## monoclinic HfO2 (space group P21/c), P on O's site, on the O site with 3 Hf neighbours at a mean 2.08 Å, net spin 0 μB at charge +1 and 1 μB at charge 0
DFT-HSE06 results
remark: it has rearranged away from the named sites; a lower electronic state was found; one charge is never the lowest (negative U); the host also self-traps holes; such energies were too low in their lab check
vertical emission energy if radiative (hole capture at charge 0): 1.56 eV
vertical photoionization energy (hole release from charge +1): 5.49 eV

## HfZrO4 (HZO) (space group Pc), point defect Mg_Hf, net spin 1 μB at charge +1 and 0 μB at charge 0, in a metastable form at charge 0
HISS results
remark: the same atoms are lower as another defect; such values missed their lab check
vertical emission energy if radiative (electron capture at charge +1): 3.47 eV

## beta-silicon nitride, point defect N_i, net spin 1 μB at charge 0 and 0 μB at charge -1, in a metastable form at charge 0
HISS results
remark: such values missed their lab check
vertical emission energy if radiative (electron capture at charge 0): 2.46 eV
vertical photoionization energy (electron release from charge -1): 5.85 eV
vertical emission energy if radiative (hole capture at charge -1): 0.78 eV
vertical photoionization energy (hole release from charge 0): 4.16 eV

## corundum (alumina), point defect C_i, net spin 1 μB at charge -1 and 0 μB at charge -2
HISS results
remark: such values missed their lab check
vertical emission energy if radiative (electron capture at charge -1): 1.07 eV
vertical photoionization energy (electron release from charge -2): 5.11 eV
vertical emission energy if radiative (hole capture at charge -2): 4.34 eV
vertical photoionization energy (hole release from charge -1): 8.38 eV

## alpha-quartz silica, point defect C_i, net spin 1 μB at charge -1 and 0 μB at charge -2
DD-r2SCAN results
remark: such values missed their lab check
vertical emission energy if radiative (electron capture at charge -1): 0.34 eV
vertical photoionization energy (electron release from charge -2): 3.18 eV
vertical emission energy if radiative (hole capture at charge -2): 7.40 eV
vertical photoionization energy (hole release from charge -1): 10.24 eV

## GaN (gallium nitride), point defect Ag_Ga, net spin 2 μB at charge 0 and 1 μB at charge -1
DFT-HSE06 results
remark: such energies were too low in their lab check
vertical emission energy if radiative (electron capture at charge 0): 1.57 eV
vertical photoionization energy (electron release from charge -1): 2.38 eV
vertical emission energy if radiative (hole capture at charge -1): 0.84 eV
vertical photoionization energy (hole release from charge 0): 1.64 eV

## zincblende SiGe, point defect Ta_Si, an ordered alloy, net spin 0 μB at charge +1 and 1 μB at charge 0, in a metastable form at charge +1
HISS results
remark: such values missed their lab check
vertical emission energy if radiative (electron capture at charge +1): 1.13 eV
vertical photoionization energy (electron release from charge 0): 1.20 eV
vertical emission energy if radiative (hole capture at charge 0): 0.15 eV
vertical photoionization energy (hole release from charge +1): 0.22 eV

## β-gallium oxide, point defect C_O, on the O site with 3 Ga neighbours at a mean 1.91 Å, net spin 1 μB at charge +3 and 0 μB at charge +2, in a metastable form at charge +3
HISS results
remark: it has rearranged away from the named sites; one charge is never the lowest (negative U); such values missed their lab check
vertical emission energy if radiative (electron capture at charge +3): 1.47 eV
vertical photoionization energy (electron release from charge +2): 4.60 eV

## Si (silicon), Au_Si-H_i complex, net spin 2 μB at charge 0 and 1 μB at charge -1
DD-r2SCAN results
remark: the spin is unsure; such values missed their lab check
vertical emission energy if radiative (electron capture at charge 0): 0.36 eV
vertical photoionization energy (electron release from charge -1): 0.69 eV
vertical emission energy if radiative (hole capture at charge -1): 0.45 eV
vertical photoionization energy (hole release from charge 0): 0.79 eV

## 4H-silicon carbide, point defect Ca_Si, on the quasi-cubic site of Si, net spin 2 μB at charge 0 and 1 μB at charge -1
DFT-HSE06 results
remark: the spin is unsure; such energies were too low in their lab check
vertical emission energy if radiative (electron capture at charge 0): 1.68 eV
vertical photoionization energy (electron release from charge -1): 2.43 eV
vertical emission energy if radiative (hole capture at charge -1): 0.71 eV
vertical photoionization energy (hole release from charge 0): 1.46 eV

## bixbyite In2O3 (space group Ia-3), vacancy of In, on the In site with 6 O neighbours at a mean 2.19 Å, net spin 2 μB at charge +1 and 1 μB at charge 0
HISS results
remark: the same atoms are lower as another defect; the host also self-traps holes; such values missed their lab check
vertical emission energy if radiative (hole capture at charge 0): 0.17 eV
vertical photoionization energy (hole release from charge +1): 2.64 eV

## hafnon (hafnium silicate), point defect V_Si, net spin 3 μB at charge +1 and 2 μB at charge 0
HISS results
remark: the same atoms are lower as another defect; the spin is unsure; such values missed their lab check
vertical emission energy if radiative (electron capture at charge +1): 4.25 eV
vertical photoionization energy (electron release from charge 0): 7.63 eV
vertical emission energy if radiative (hole capture at charge 0): 0.58 eV
vertical photoionization energy (hole release from charge +1): 3.95 eV

## m-zirconia, point defect Te_O, on the O site with 4 Zr neighbours at a mean 2.21 Å, net spin 0 μB at charge +4 and 1 μB at charge +3
DD-r2SCAN results
remark: it has rearranged away from the named sites; one charge is never the lowest (negative U); an unsure charge correction; the host also self-traps holes; such values missed their lab check
vertical emission energy if radiative (hole capture at charge +3): 1.79 eV
vertical photoionization energy (hole release from charge +4): 4.74 eV

## diamond-cubic Ge (space group Fd-3m), Mn on Ge's site, net spin 3 μB at charge 0 and 4 μB at charge -1
DFT-r2SCAN results
remark: may be a broken-symmetry spin state; depends on the cell's size; such energies were too low in their lab check
vertical emission energy if radiative (electron capture at charge 0): 0.23 eV
vertical photoionization energy (electron release from charge -1): 0.30 eV
vertical emission energy if radiative (hole capture at charge -1): 0.15 eV
vertical photoionization energy (hole release from charge 0): 0.21 eV

## AlN (aluminum nitride), Be_Al-V_Al complex, net spin 1 μB at charge -1 and 0 μB at charge -2
HISS results
remark: the spin is unsure; may be a broken-symmetry spin state; the pair isn't bound at some charges; such values missed their lab check
vertical emission energy if radiative (electron capture at charge -1): 3.01 eV
vertical photoionization energy (electron release from charge -2): 4.72 eV
vertical emission energy if radiative (hole capture at charge -2): 1.89 eV
vertical photoionization energy (hole release from charge -1): 3.61 eV